First-principles data

(001) ordered Hf₀.₅Ti₀.₅O₂ surface in P-42₁m, tetragonal, film 18.5 angstroms in thickness
functional: HSEsol
theoretical energy band gap: 4.03 eV
experimental value: Hf0.5Ti0.5O2 (orthorhombic, Pbcn): optical gap 3.42 eV (film, annealed, indirect allowed transition, XPS Hf:Ti 0.38:0.62, optical absorption)